r2SCAN+rVV10 gives a sheet of Ca2MnI6 (space group R-3) (2 layers) a mean distance to the nearest neighbour of 2.975 Å, a height between the outermost atoms of 10.40 Å and a mean spacing of the layers of 6.941 Å. r2SCAN predicts that RbVSe2 (space group Fddd, #70) has a density of states within about 0.4 eV of the Fermi level of 0.585 states/eV per atom, a spin polarisation near the Fermi level of 38.54 % and a largest spin moment on one atom of 1.556 μB. r2SCAN gives Sc2Rh6B (space group Fm-3m, #225) a lattice constant a of 7.965 Å. PBEsol gives a neutral V(Nb) center in Ta5NbC6 (space group P-3m1, #164) (48-atom cell) a density of states within about 0.4 eV of the Fermi level of 0.303 states/eV per atom. HSE06 gives a Bi(Sb) center in Y4Sb3 (space group I-43d, #220) (1 in 12) a density of states within about 0.4 eV of the Fermi level of 0.795 states/eV per atom. SG4 gives Rb4TeSSe4 (space group Cm, #8) a volume of 33.4 Å³ per atom. BLYP predicts that a neutral H(i) center in vacancy-ordered double perovskite rubidium hexachlorozirconate (36-atom cell, from the pure elements) (remark: doubtful: it includes the strain energy of another functional's geometry) has a defect formation energy of 2.49 eV. PBEsol predicts that a slab model of the (10-10) surface of Zr3CoNi2Al3 (about 12 Å thick (on the ordered crystal's own axes), with Pt for the outermost Ni) has a work function of 3.93 eV.